First-principles data

Task: estimate the DFT (r2SCAN) result for SrCaAl₂Si₂N₆ [P1] (at 300 K).
Answer: frequency below which heat is carried (50%) 69 cm-1 and frequency below which heat is carried (90%) 340 cm-1

Task: estimate the DFT (r2SCAN) result for AgGaCr4S8 [F-43m] (at 300 K).
Answer: frequency below which heat is carried (50%) 38 cm-1 and frequency below which heat is carried (90%) 138 cm-1

Q: What does DFT (r2SCAN) give for La2O2Te [P63/mmc] (at 300 K)?
A: The frequency below which heat is carried (50%) is 60 cm-1 and the frequency below which heat is carried (90%) is 108 cm-1.

Task: estimate the r2SCAN+U result for CaLaFeTaO₆ [Pc] (at 600 K).
Answer: frequency below which heat is carried (50%) 50 cm-1 and frequency below which heat is carried (90%) 259 cm-1

Task: estimate the DFT (r2SCAN) result for Cu₂BeSiS₄ [I4̄2m] (at 600 K).
Answer: frequency below which heat is carried (50%) 51 cm-1 and frequency below which heat is carried (90%) 163 cm-1

Q: What does DFT (r2SCAN) give for BiMgRuO₆ [P3̄1c] (at 300 K)?
A: The frequency below which heat is carried (50%) is 64 cm-1 and the frequency below which heat is carried (90%) is 141 cm-1.

Q: What does DFT (r2SCAN) give for monoclinic nickel diphosphide [C2/c] (at 600 K)?
A: The frequency below which heat is carried (50%) is 92 cm-1 and the frequency below which heat is carried (90%) is 200 cm-1.

Q: What does DFT (r2SCAN) give for Cs2NaInF6 [Fm-3m] (at 300 K)?
A: The frequency below which heat is carried (50%) is 37 cm-1 and the frequency below which heat is carried (90%) is 100 cm-1.

Q: What does r2SCAN+U give for Mg₂FeNbO₆ [R3] (at 600 K)?
A: The frequency below which heat is carried (50%) is 82 cm-1 and the frequency below which heat is carried (90%) is 195 cm-1.

Task: estimate the DFT (r2SCAN) result for Li₄Ba₃As₄ [Immm] (at 600 K).
Answer: frequency below which heat is carried (50%) 40 cm-1 and frequency below which heat is carried (90%) 100 cm-1

Task: estimate the DFT (r2SCAN) result for SrZr₃O₄F₆ [Fm3̄m] (at 600 K).
Answer: frequency below which heat is carried (50%) 75 cm-1 and frequency below which heat is carried (90%) 272 cm-1

Q: What does r2SCAN+rVV10 give for potassium bismuth sulfide [R3̄m] (at 300 K)?
A: The frequency below which heat is carried (50%) is 56 cm-1 and the frequency below which heat is carried (90%) is 139 cm-1.

Task: estimate the DFT (r2SCAN) result for Ca₅In₂P₆ [Pbam] (at 300 K).
Answer: frequency below which heat is carried (50%) 48 cm-1 and frequency below which heat is carried (90%) 148 cm-1

Q: What does r2SCAN+rVV10 give for InGaS3 [Cmc21] (at 600 K)?
A: The frequency below which heat is carried (50%) is 33 cm-1 and the frequency below which heat is carried (90%) is 103 cm-1.

Task: estimate the r2SCAN+rVV10 result for CsMnS₃ [P1̄] (at 300 K).
Answer: frequency below which heat is carried (50%) 31 cm-1 and frequency below which heat is carried (90%) 172 cm-1

Q: What does r2SCAN+U give for BaFe2(P2O7)2 [P-1] (at 300 K)?
A: The frequency below which heat is carried (50%) is 67 cm-1 and the frequency below which heat is carried (90%) is 223 cm-1.

Task: estimate the DFT (r2SCAN) result for magnesium boron nitride [P6₃/m] (at 600 K).
Answer: frequency below which heat is carried (50%) 109 cm-1 and frequency below which heat is carried (90%) 289 cm-1

Task: estimate the r2SCAN+rVV10 result for KNiPS₄ [P4₂/mnm] (at 300 K).
Answer: frequency below which heat is carried (50%) 67 cm-1 and frequency below which heat is carried (90%) 233 cm-1

Task: estimate the DFT (r2SCAN) result for Sc₄N₂Se₃ [C2/m] (at 600 K).
Answer: frequency below which heat is carried (50%) 94 cm-1 and frequency below which heat is carried (90%) 285 cm-1

Q: What does DFT (r2SCAN) give for Ca₃MoO₆ [R3̄] (at 300 K)?
A: The frequency below which heat is carried (50%) is 69 cm-1 and the frequency below which heat is carried (90%) is 159 cm-1.

Task: estimate the DFT (r2SCAN) result for Al2(CN2)3 [R-3c] (at 600 K).
Answer: frequency below which heat is carried (50%) 123 cm-1 and frequency below which heat is carried (90%) 344 cm-1

Q: What does DFT (r2SCAN) give for LaAlO3 [Cmcm] (at 600 K)?
A: The frequency below which heat is carried (50%) is 56 cm-1 and the frequency below which heat is carried (90%) is 322 cm-1.

Q: What does r2SCAN+rVV10 give for CdZnTe₂ [R3m] (at 300 K)?
A: The frequency below which heat is carried (50%) is 32 cm-1 and the frequency below which heat is carried (90%) is 73 cm-1.

Task: estimate the DFT (r2SCAN) result for SrLaGa3O7 [Cmm2] (at 300 K).
Answer: frequency below which heat is carried (50%) 57 cm-1 and frequency below which heat is carried (90%) 332 cm-1